Calculated properties

| Compound | Symmetry | Functional | Alloy formation enthalpy from the Fm-3m parent compounds TaCo2Ga and NbCo2Ga [meV/atom] | ν (Hill average) | Speed of sound (longitudinal, polycrystalline) [km s⁻¹] | Polycrystalline shear wave velocity [km s⁻¹] | Elastic-constant Debye temperature T_D [K] |
|---|---|---|---|---|---|---|---|
| Ta2NbCo6Ga3 | Immm | PBEsol | -0.396 | 0.316 | 5.587 | 2.897 | 413.7 |